Ag2PdCl6 (P-31m, trigonal) / r²SCAN / electron effective mass m*: 0.80 m₀
NiCr2S4 (C2/m, monoclinic) / r²SCAN / electron effective mass m*: 1.63 m₀
Tl2MnTcCl6 (C2/m, monoclinic) / r2SCAN+rVV10 / electron effective mass m*: 3.55 m₀
CdSiAs2 (P-42c, tetragonal) / r²SCAN / electron effective mass m*: 0.25 m₀
Y2GeBr2 (R-3m) / r2SCAN+D4 / electron effective mass m*: 0.40 m₀
Cd5Te4Cl2 (R3m) / r2SCAN+rVV10 / electron effective mass m*: 0.13 m₀
GaSbO4 (P2/c, monoclinic) / r²SCAN / electron effective mass m*: 0.24 m₀
BaLuCuSe3 (Cmcm, orthorhombic) / GGA-PBE / electron effective mass m*: 0.56 m₀